Computed values

C₈H₇N₃O₂ in P1̄ / r2SCAN+rVV10 / electron density of states mass 9.8 m_e / effective density of conduction states at 300 K 7.7e+20 per cm³ / distance to the next conduction band 0.08 eV / hole mass 2.8 m_e / hole density of states mass 5.6 m_e / effective density of valence states at 300 K 3.3e+20 per cm³
Ba₄Nb₂WO₁₂ in R3m / r²SCAN / electron density of states mass 1.4 m_e / effective density of conduction states at 300 K 3.9e+19 per cm³ / distance to the next conduction band 0.08 eV / hole mass 5.3 m_e / hole density of states mass 12 m_e / effective density of valence states at 300 K 1e+21 per cm³
BaAuScTe₂Se in Cmcm / r2SCAN+rVV10 / electron density of states mass 0.81 m_e / effective density of conduction states at 300 K 1.8e+19 per cm³ / distance to the next conduction band 0.06 eV / hole mass 0.38 m_e / hole density of states mass 0.45 m_e / effective density of valence states at 300 K 7.7e+18 per cm³
Tl₂ZnSnSe₄ in I4̄2m / r2SCAN+rVV10 / electron density of states mass 0.42 m_e / effective density of conduction states at 300 K 6.7e+18 per cm³ / distance to the next conduction band 1.23 eV / hole mass 0.53 m_e / hole density of states mass 0.76 m_e / effective density of valence states at 300 K 1.7e+19 per cm³
AuAsP₂O₈ in C2/m / r²SCAN / electron density of states mass 1.4 m_e / effective density of conduction states at 300 K 4.3e+19 per cm³ / distance to the next conduction band 2.66 eV / hole mass 8.4 m_e / hole density of states mass 15 m_e / effective density of valence states at 300 K 1.4e+21 per cm³
ordered Na₀.₅Li₁.₅ZrS₃ in C2/m / r²SCAN / electron density of states mass 1.2 m_e / effective density of conduction states at 300 K 3.1e+19 per cm³ / distance to the next conduction band 0.30 eV / hole mass 1.7 m_e / hole density of states mass 5.2 m_e / effective density of valence states at 300 K 3e+20 per cm³
Rb₂KIrF₆ in Fm3̄m / r²SCAN / electron density of states mass 5.7 m_e / effective density of conduction states at 300 K 3.4e+20 per cm³ / distance to the next conduction band 0.10 eV / hole mass 18 m_e / hole density of states mass 37 m_e / effective density of valence states at 300 K 5.7e+21 per cm³
Cs2PaSe3 in Cmcm / r2SCAN+rVV10 / electron density of states mass 11 m_e / effective density of conduction states at 300 K 9.4e+20 per cm³ / distance to the next conduction band of its spin 0.00 eV / distance to the conduction bottom of the other spin 0.40 eV / hole mass 30 m_e / hole density of states mass 12 m_e
ordered CdGe₀.₅Si₀.₅As₂ in I4̄ / r2SCAN+rVV10 / electron density of states mass 0.058 m_e / effective density of conduction states at 300 K 3.5e+17 per cm³ / distance to the next conduction band 0.74 eV / hole mass 0.28 m_e / hole density of states mass 0.32 m_e / effective density of valence states at 300 K 4.6e+18 per cm³
C26H28CoN4O12 in P-1 / r2SCAN+rVV10 / electron density of states mass 11 m_e / effective density of conduction states at 300 K 9.7e+20 per cm³ / distance to the next conduction band of its spin 0.00 eV / distance to the conduction bottom of the other spin 0.03 eV / hole density of states mass 10 m_e / effective density of valence states at 300 K 8.4e+20 per cm³
PuVO₃ in P1̄ / r2SCAN+U / electron density of states mass 14 m_e / effective density of conduction states at 300 K 1.3e+21 per cm³ / distance to the next conduction band of its spin 0.00 eV / hole mass 48 m_e / hole density of states mass 16 m_e / effective density of valence states at 300 K 1.7e+21 per cm³
PbBiCu₄FeS₆ in Pmc2₁ / r²SCAN / electron density of states mass 7.3 m_e / effective density of conduction states at 300 K 5e+20 per cm³ / distance to the next conduction band of its spin 0.00 eV / hole mass 1.8 m_e / hole density of states mass 1.7 m_e / effective density of valence states at 300 K 5.5e+19 per cm³
CeS₂Cl₂ in C2/m / r2SCAN+rVV10 / electron density of states mass 30 m_e / effective density of conduction states at 300 K 4.1e+21 per cm³ / distance to the next conduction band 0.06 eV / hole mass 3.3 m_e / hole mass within layers 6.8 m_e / hole density of states mass 12 m_e
C₂H₆ClN₃OS in P2₁/c / r2SCAN+rVV10 / electron density of states mass 7.7 m_e / effective density of conduction states at 300 K 5.3e+20 per cm³ / distance to the next conduction band 0.00 eV / hole mass 3.1 m_e / hole density of states mass 4.8 m_e / effective density of valence states at 300 K 2.6e+20 per cm³
Bi2MgO5 in P21/c / r²SCAN / electron density of states mass 3.8 m_e / effective density of conduction states at 300 K 1.9e+20 per cm³ / distance to the next conduction band 0.00 eV / hole mass 5.8 m_e / hole density of states mass 8.1 m_e / effective density of valence states at 300 K 5.8e+20 per cm³
MnInF5 in C2/c / r2SCAN+U / electron density of states mass 0.54 m_e / effective density of conduction states at 300 K 9.9e+18 per cm³ / distance to the next conduction band of its spin 2.65 eV / hole mass 6.9 m_e / hole density of states mass 8.8 m_e / effective density of valence states at 300 K 6.5e+20 per cm³
SrPbCl₄ in I4₁/amd / r2SCAN+rVV10 / electron density of states mass 3.9 m_e / effective density of conduction states at 300 K 1.9e+20 per cm³ / distance to the next conduction band 0.59 eV / hole mass 1.8 m_e / hole density of states mass 4.3 m_e / effective density of valence states at 300 K 2.3e+20 per cm³
Rb2Co3Se4 in Fmmm / r2SCAN+rVV10 / electron density of states mass 3.3 m_e / effective density of conduction states at 300 K 1.5e+20 per cm³ / distance to the next conduction band of its spin 0.18 eV / hole mass 7.1 m_e / hole density of states mass 10 m_e / effective density of valence states at 300 K 8.2e+20 per cm³
Li₃TiV₃O₈ in C2/m / r2SCAN+U / electron density of states mass 1.8 m_e / effective density of conduction states at 300 K 6.3e+19 per cm³ / distance to the next conduction band of its spin 0.39 eV / distance to the conduction bottom of the other spin 0.02 eV / hole mass 2.7 m_e / hole density of states mass 2.2 m_e
Ba₂TeO₅ in C2/c / r²SCAN / electron density of states mass 0.59 m_e / effective density of conduction states at 300 K 1.1e+19 per cm³ / distance to the next conduction band 1.61 eV / hole mass 5.2 m_e / hole density of states mass 7.0 m_e / effective density of valence states at 300 K 4.6e+20 per cm³
NaNpSe₂ in R3̄m / r2SCAN+rVV10 / electron density of states mass 0.76 m_e / effective density of conduction states at 300 K 1.6e+19 per cm³ / distance to the next conduction band of its spin 0.56 eV / distance to the conduction bottom of the other spin 0.58 eV / hole mass 1.1 m_e / hole density of states mass 0.79 m_e
C5H7N5O2S in P21/c / r2SCAN+rVV10 / electron density of states mass 25 m_e / effective density of conduction states at 300 K 3.1e+21 per cm³ / distance to the next conduction band 0.00 eV / hole mass 32 m_e / hole density of states mass 14 m_e / effective density of valence states at 300 K 1.3e+21 per cm³
CaMg₂WO₆ in R3 / r²SCAN / electron density of states mass 14 m_e / effective density of conduction states at 300 K 1.3e+21 per cm³ / distance to the next conduction band 0.03 eV / hole mass 6.7 m_e / hole density of states mass 20 m_e / effective density of valence states at 300 K 2.2e+21 per cm³
Zn₃Mn₃(AsO₄)₄ in P2₁/c / r2SCAN+U / electron density of states mass 0.38 m_e / effective density of conduction states at 300 K 5.9e+18 per cm³ / distance to the next conduction band of its spin 0.81 eV / hole mass 39 m_e / hole density of states mass 18 m_e / effective density of valence states at 300 K 1.9e+21 per cm³
KSr2IO6 in P21/c / r²SCAN / electron density of states mass 0.65 m_e / effective density of conduction states at 300 K 1.3e+19 per cm³ / distance to the next conduction band 0.30 eV / hole mass 7.7 m_e / hole density of states mass 11 m_e / effective density of valence states at 300 K 8.8e+20 per cm³
KCu4(AsO4)3 in C2/c / r²SCAN / electron density of states mass 11 m_e / effective density of conduction states at 300 K 8.8e+20 per cm³ / distance to the next conduction band of its spin 0.00 eV / hole mass 5.0 m_e / hole density of states mass 5.0 m_e / effective density of valence states at 300 K 2.8e+20 per cm³
Tl4Pm3BiS8 in R-3m / r2SCAN+rVV10 / electron density of states mass 0.76 m_e / effective density of conduction states at 300 K 1.6e+19 per cm³ / distance to the next conduction band 0.00 eV / hole mass 0.38 m_e / hole density of states mass 0.39 m_e / effective density of valence states at 300 K 6.1e+18 per cm³
ordered Cs₁.₅Rb₀.₅KAs in P3m1 / r2SCAN+rVV10 / electron density of states mass 0.19 m_e / effective density of conduction states at 300 K 2.2e+18 per cm³ / distance to the next conduction band 1.64 eV / hole mass 2.3 m_e / hole density of states mass 4.3 m_e / effective density of valence states at 300 K 2.3e+20 per cm³
Na₂CaWF₈ in Pmmm / r2SCAN+U / electron density of states mass 3.8 m_e / effective density of conduction states at 300 K 1.9e+20 per cm³ / distance to the next conduction band of its spin 1.42 eV / distance to the conduction bottom of the other spin 0.73 eV / hole mass 6.8 m_e / hole density of states mass 4.6 m_e
ordered K₀.₅Na₀.₅BCl₄ in R3̄ / r2SCAN+rVV10 / electron density of states mass 1.5 m_e / effective density of conduction states at 300 K 4.5e+19 per cm³ / distance to the next conduction band 0.01 eV / hole mass 6.6 m_e / hole density of states mass 17 m_e / effective density of valence states at 300 K 1.8e+21 per cm³
FeAlW₂O₈ in P1̄ / r2SCAN+U / electron density of states mass 18 m_e / effective density of conduction states at 300 K 1.9e+21 per cm³ / distance to the next conduction band of its spin 0.00 eV / hole mass 14 m_e / hole density of states mass 14 m_e / effective density of valence states at 300 K 1.3e+21 per cm³
Na₂Ag₂ThSe₄ in C2/m / r2SCAN+rVV10 / electron density of states mass 0.43 m_e / effective density of conduction states at 300 K 7.1e+18 per cm³ / distance to the next conduction band 0.24 eV / hole mass 0.72 m_e / hole density of states mass 1.2 m_e / effective density of valence states at 300 K 3.4e+19 per cm³